We ran LAK + defect scattering theory on Si-site vanadium in CoSi₂ in Fm-3m, No. 225 (remark: not checked against measurements) and found that its specific residual resistivity (dilute limit) is 9.62 μΩ cm per at.%.

When H2 adsorbed on TiN(111), with a full layer of O in the places of the next N, and H on one O in three, carrying the product of O-H* + RuCp2 → O-Ru(C5H5)* + CpH (0.93 nm² supercell) is calculated with rev-vdW-DF2//r2SCAN+rVV10 (remark: not checked against measurements), the molecular adsorption energy (negative if bound) is -0.11 eV.

When an O atom (bonded to 2 In and 1 Ga at 1.84 to 2.11 Å) in low-density a-InGaZnO₄ model with ρ = 5.53 g·cm⁻³ (defect-free, melt-quenched sample 8) is calculated with HSE06 on r2SCAN geometries (remark: such values missed their lab check; a learned potential made the glass), the ¹⁷O quadrupolar coupling constant C_Q is 5.63 MHz.

We ran transition-state theory on RPBE//r2SCAN+rVV10 on the reaction Si2H6(g) + H* → Si2H5* + H2(g) (exchange with a surface group; the molecule's Si atom gives one of its own H atoms to the leaving group, and takes the surface's) at a surface Si atom on H-covered Si(111) (1.15 nm² cell) (remark: not checked against measurements) and found that its lg(r/s⁻¹) per vacant site for reaction from the gas phase at 400 °C and 1 Torr is -12.0, its lg(r/s⁻¹) per vacant site for reaction from the gas phase at 600 °C and 1 Torr is -8.1, its lg(r/s⁻¹) per vacant site for reaction from the gas phase at 800 °C and 1 Torr is -5.6 and its lg(r/s⁻¹) per vacant site for reaction from the gas phase at 1000 °C and 1 Torr is -3.9.

When the gas-phase reaction cyclo[CHCHCHCHCHCHCHCH] → cyclo[CCHCHCCHCHCHCH] + H2 is calculated with transition-state theory on r2SCAN-D4//PBE0-D3(BJ) with Lindemann falloff (remark: the same calculation in ωB97M-V missed its lab check on main-group rates), the log10 of the pressure-dependent rate constant in s⁻¹ at 300 °C and 100 Pa of N₂ is -26.3.

When Al(CH₃)F* → Al(CH₃)* + F* on Rh(211) is calculated with RPBE//rev-vdW-DF2, the E_TS − E_IS, with the adsorbed reactant as initial state is 0.57 eV.

When the reaction RuO4 → RuO4* (between the inhibitors) at a full inhibitor layer of 1-hexyne (bound by BuCCH → C6H9* + ½ H2; 6.1 per nm²) on clean Cu(111) surface (1.48 nm² supercell, gas pressure 10 Pa) is calculated with transition-state theory on optB88-vdW//r2SCAN+rVV10 (remark: not checked against measurements; each molecule is taken to wait as the bound ion; from a constrained structure, not a true saddle; the adsorbed precursor is ionized, so this holds only at about one per cell; the inhibitors move aside, over an unknown barrier; the top may be a constrained point on the way into the layer; with estimated vibrations), the log k (base 10, k in s⁻¹) for the surface reaction from the adsorbed state at 250 °C is -1.6.

When the transition state of the gas-phase oxygen transfer MoOCl3 + CO → MoCl3 + CO2 (doublet pathway) is calculated with ωB97X-D3(BJ), the absolute value of the imaginary frequency is 674 1/cm, the r_Mo–C (extra reactant–reactant bond) is 2.02 Å, the MBO(Mo–C) for the additional bond between reactants 1 and 2 is 0.74, the sum of Hirshfeld charges on the atoms of the first reactant is 0.08 e and the net spin population (α − β) on the first reactant moiety is 0.98.

When Znᵢ in Ge (using elemental reference phases for the atomic chemical potentials) is calculated with rev-vdW-DF2 with HSE06 band edges (remark: an unsure finite-size correction; a lower state may be missing; not checked against measurements), the formation energy with the Fermi level at midgap is 2.35 eV and the ground-state defect charge for E_F − E_V = E_g/2 is 0.00 e.

We ran r2SCAN ΔSCF on r2SCAN+rVV10 geometries on a B atom (bonded to 4 H and B, and to Ru of the surface) of intact adsorbed B2H6 on Ru(0001), with a quarter layer of O in hcp hollows (2×2) (coverage 0.99 per nm²) (remark: its lab check passed, but had no case like this; at best metastable, as a reacted form is lower) and found that its binding energy E_b of the boron 1s level with respect to the Fermi energy after calibration to one experimental line is 189.78 eV.

When Mo(CO)6 adsorbed on a full inhibitor layer of acetic acid (bound by AcOH + OH* → C2H3O2* + H2O; 3.4 per nm²), less one molecule per cell, on non-crystalline SiO₂ with 4.1 surface OH groups per square nanometer (1.45 nm² supercell) is calculated with HSE06-D3(BJ)//r2SCAN+rVV10 (remark: not checked against measurements; one patch of a glass that a learned potential made; the slab has a lower form), the molecular adsorption energy (negative if bound) is -0.65 eV.

We ran r2SCAN-D4//ωB97X-D3(BJ) on gaseous Ni(PMe3) (name: (trimethylphosphine)nickel) (remark: a ground state's spin is unsure) and found that its singlet–triplet electronic energy gap (E_T − E_S) is 0.41 eV.

We ran r2SCAN+rVV10 on one Mo atom on free-standing monolayer h-BN with a single B vacancy (where it lands, in a periodic sheet of 71 atoms) and found that its HOMO level, with the atom-side vacuum level as zero is -4.37 eV and its E_LUMO − E_vac (atom side) is -1.96 eV.

When Mo(CO)₆* + O* → Mo(CO)₅* + CO₂* on Mo(110) is calculated with r2SCAN+rVV10//rev-vdW-DF2 (remark: this method puts whole depositions too far uphill), the energy of reaction with all species adsorbed separately is 0.20 eV.

We ran r2SCAN+rVV10 on an isolated Mo adatom on Ir(111) covered with 0.25 ML of I (remark: the slab's magnetism may be an artefact; the added element's arrangement is assumed) and found that its shortest interatomic distance to Ir at the top of the lowest hopping barrier is 2.27 Å, its Δz from the clean surface's topmost atom, at the saddle point of the hop with the lowest activation energy is -0.38 Å, its net atomic charge from Bader analysis at the saddle of the easiest hop is 1.05 e and its adatom local spin magnetic moment, magnitude, by Hirshfeld analysis at the saddle of the minimum-barrier hop is 0.00 μ_B.

We ran transition-state theory on optB88-vdW//r2SCAN+rVV10 on the reaction NH2* + BuSH → SBu* + NH3 (BuSH = butanethiol) on AlN(0001), with NH2 on three in four of the top Al atoms and NH3 on the rest (1.00 nm² cell, gas at 10 Pa) (remark: not checked against measurements; the polar slab has an unscreened field) and found that its E_A (Arrhenius) for volatile product desorption at 250 °C is 0.21 eV and its log10(k_des/s⁻¹) of the gaseous product at 250 °C is 11.7.

When a Ga atom (neighbours O at 1.88, 1.91, 1.92 and 1.99 Å; H at 1.72 Å; nearest metal In at 3.05 Å; 1.72 Å from the defect) at an O vacancy holding two H (charge 0; as two H on metals; the missing O was bonded to 2 In, 1 Ga and 1 Zn; nearest metals Ga at 2.0 Å, In at 2.4 Å, Zn at 2.4 Å, In at 2.5 Å and In at 3.2 Å) in non-crystalline In–Ga–Zn oxide with [In]:[Ga]:[Zn] = 4:1:1 is calculated with r2SCAN ΔSCF (remark: not checked against measurements; a learned potential made the glass), the Ga 2p binding energy relative to the average for gallium in the defect-free film is -0.15 eV.

We ran ωB97M-V/SMD//B3LYP-D4 on the intermediate in the aqueous cleavage of the Ge-Ge bond of Ge(GeH3)(OH)2-GeH3 (a cluster model of germanium) by HCl (3 further explicit waters, etchant at 1 mol/L, its parts already together, direct path with no adduct; at this point: with the bond broken and a new group on the center) and found that its IAO net charge q(Ge) of the central atom is 1.17 e, its IAO charge on the leaving Ge is -0.37 e and its Wiberg index of the Ge–Cl bond just formed is 0.80.

When the reaction CH3N* → CH2N* + H* on Si-terminated hexagonal MoSi2(10-11) is calculated with rev-vdW-DF2, the TS C···H distance (bond cleavage) is 1.53 Å, the imaginary frequency of the transition state (magnitude, rigid slab) is 836 1/cm, the net atomic Bader charges summed over the adsorbate in the transition state is -1.26 e and the ΔE_ZPE‡ for the forward reaction is -0.17 eV.

When gaseous SiOI (name: iodooxosilicon) is calculated with ωB97M-V//ωB97X-D3(BJ) (remark: not checked against measurements), the vertical ionization potential is 9.45 eV, the vertical EA is 2.78 eV, the EA_ad is 3.42 eV and the vertical detachment energy of the anion is 3.62 eV.

We ran PBEsol on rescaled r2SCAN geometries on a free-standing 0.56 nm thick (111) film of PtAl in P213 (8 atomic layers, unlike faces with the top one Pt-terminated and cut 0.87 Å above the next Al layer) (remark: not checked against measurements) and found that its formation energy per atom relative to the parent bulk crystal at 0 K is 0.645 eV atom⁻¹ and its excess energy per unit nominal surface area at 0 K is 2.01 J/m².

When the gas-phase dissociative electron attachment e⁻ + InCl2(NC4H8) → InCl2⁻ + NC4H8 (ligand: pyrrolidino) is calculated with r2SCAN-D4//ωB97X-D3(BJ) (remark: not checked against measurements), the 0 K thermochemical threshold energy is -1.18 eV.

We ran r2SCAN meta-GGA on Gd-doped m-HfO₂ (P21/c), 6.25 cat% Gd, with 1.56% compensating O vacancies (on a (111) polar-phase template at -2% epitaxial strain, in its own energetically favored orientation, one Hf₃₀Gd₂O₆₃ quasirandom configuration) (remark: not checked against measurements; the monoclinic phase is strongly distorted) and found that its orientationally averaged static dielectric constant, clamped cell is 21.6, its ε_zz(0) at fixed strain, z along the film normal, long axis ≈55° and twofold axis ≈55° from z, z within its acute angle is 22.1, its one third of the trace of the optical dielectric tensor is 4.52, its smallest eigenvalue of the static ε_r tensor at zero strain change is 16.6, its middle principal static relative permittivity at fixed strain is 21.0 and its highest principal component of the static clamped-strain permittivity is 27.3.

We ran PW6B95-D3(BJ)//ωB97X-D3(BJ) on the gas-phase MoO₂Br₂···Al(C₂H₅)₃ adduct formed prior to ligand exchange to MoO₂(C₂H₅)Br and Al(C₂H₅)₂Br (S = 0) (remark: not checked against measurements) and found that its enthalpy change from the free reactants at 298 K is -61.4 kJ/mol.

We ran r2SCAN meta-GGA on the Σ7 (321)[-111] symmetric tilt grain boundary in CsCl-type IrAl and found that its largest interstitial void radius, measured to the nearest nucleus is 2.14 Å.

We ran HSE06 on r2SCAN geometries on an O atom (bonded to 3 In and 1 Zn; 3.73 Å from the defect) at an O vacancy holding one H (charge -1; as H on metal; the missing O was bonded to 2 In and 1 Ga; nearest metals In at 1.9 Å, Ga at 2.1 Å, In at 2.3 Å, Zn at 2.7 Å and Zn at 3.2 Å) in non-crystalline In–Ga–Zn oxide with [In]:[Ga]:[Zn] = 2:1:1 (remark: such values missed their lab check; a learned potential made the glass; it may ionize in a larger cell; metals trap two of the electrons, and in HSE06 such forms are almost never as stable as charge +1) and found that its ¹⁷O quadrupolar coupling constant C_Q is -2.39 MHz.

We ran r2SCAN ΔSCF on r2SCAN+rVV10 geometries on a Si atom (in C2H7NSi; bonded to H and N, and to 2 Ru and Al of the surface) of reacted SiH3(NMe2) (split into C2H7NSi (on Al and Ru) and 2 × H (on Ru)) on clean RuAl(110) surface (θ = 1.00 nm⁻²) (remark: its lab check passed, but had no case like this; other products may be lower) and found that its binding energy E_b of the silicon 2p3/2 level with respect to the Fermi energy after calibration to one experimental line is 99.24 eV.

When the reaction H* + H* → H2(g) (recombinative desorption) at the two atoms of one dimer (Si-H and Ge-H) on H-covered pseudomorphic Si₀.₇₅Ge₀.₂₅(001)-2×1 with the in-plane lattice of Si, film strain −1.0% (2.36 nm² surface cell) is calculated with RPBE//r2SCAN+rVV10 (remark: r2SCAN+rVV10 missed its lab check on barriers; a higher saddle may lie on the way; one random arrangement of the alloy; other bonds change too; the surface rearranged as it relaxed), the forward reaction barrier, E_a,fwd is 2.07 eV and the ΔE‡_rev (adsorbed products) is 0.72 eV.

When a Zn atom (bonded to 4 O; 3.70 Å from the defect) at interstitial H (charge -1; as a hydroxyl; nearest metals Zn at 2.3 Å, Zn at 2.3 Å, Zn at 2.5 Å, In at 2.7 Å and In at 3.1 Å) in non-crystalline In–Ga–Zn oxide with [In]:[Ga]:[Zn] = 4:2:3 is calculated with r2SCAN meta-GGA (remark: such values missed their lab check; a learned potential made the glass; it may ionize in a larger cell; metals trap two of the electrons, and in HSE06 such forms are almost never as stable as charge +1), the C_Q(⁶⁷Zn) is -17.0 MHz and the EFG asymmetry parameter η is 0.56.

When gaseous AlMe2(dmae)⁺ (doublet, cation of: (2-dimethylaminoethoxo)dimethylaluminium) is calculated with ωB97X-D3(BJ), the shortest central atom–ligand distance d(Al–C) is 1.930 Å, the maximum Al–C distance (central atom to ligand) is 2.287 Å, the d(Al–O) is 1.705 Å, the d(Al–N) is 1.973 Å, the angle subtended at Al by two C atoms is 99 deg and the C-Al-N bond angle (min.) is 106 deg.

We ran r2SCAN meta-GGA on In substituting for Ta at the unstable stacking fault for 1/2[1-11] slip on (110) in Ta in Im-3m, No. 229 (remark: not checked against measurements) and found that its segregation energy at the site closest to the fault plane (negative = bound) is 0.016 eV and its Δγ per 1% of sites (dilute random solution estimate) is 9.6 mJ/m².

When polar orthorhombic (Pca21) ZrO2 with Ti on 12.5% of the cation sites (stress-free, one quasi-random Zr28Ti4O64 cell, single domain, axis 1 the long one and 3 along the polarization as counted from fluorite) is calculated with r2SCAN+rVV10 (remark: not checked against measurements), the elastic modulus C11 is 249 GPa, the elastic modulus C22 is 353 GPa, the elastic modulus C33 is 346 GPa, the elastic modulus C23 is 96 GPa, the elastic modulus C13 is 44 GPa and the elastic modulus C12 is 79 GPa.